DFT results

We ran r²SCAN ΔSCF on r²SCAN+rVV10 geometries on a C atom (in C4H12NSi; bonded to 2 H, N and C; one of 2 alike) of the adsorbed product of the step SiH2(NEt2)2 → SiH2(NEt2)* + NEt2* on HfO2(-111) (monoclinic, clean surface) (θ = 0.76 nm⁻²) (remark: its lab check passed, but had no case like this; the product may have lower forms) and found that its C 1s BE (vs. E_vac of the adsorbate-free surface, one-point calibration to experiment) is 291.22 eV.